Simulation summary

Crystal & Symmetry & Method & Result \\
\hline
rutile WO2 & - & WC & density of states within about 0.2 eV of the Fermi level 0.267 states/eV per atom \\
ZrGaAl2 & I4/mmm & vdW-DF2 & density of states within about 0.2 eV of the Fermi level 0.316 states/eV per atom; mean Fermi velocity 6.607 10⁵ m/s \\